Calculated properties

formula; space group; system; theory; result
HfGeTe; -; (100) surface slab, thickness ≈ 10 Å, Si substituted for the outermost Ge; DFT (r2SCAN); DOS near EF (about ±0.2 eV) 0.291 states/eV per atom
SmPt₂Ge₂; P4/nmm, #129; -; hybrid DFT (HSE06); "DOS near EF (about ±0.2 eV) 0.624 states/eV per atom; spin polarization near the Fermi level 48.01 %; largest on-site spin moment 5.592 μ_B"
(100) La₄Sn₂O surface; I4/mmm, #139; 12.1 Å slab; DFT (LDA); DOS near EF (about ±0.2 eV) 1.090 states/eV per atom
(111) RhNi₃ surface; Pm3̄m, #221; 4.1 Å slab; DFT (PBEsol); "DOS near EF (about ±0.2 eV) 1.595 states/eV per atom; spin polarization near the Fermi level -61.59 %; largest on-site spin moment 0.898 μ_B"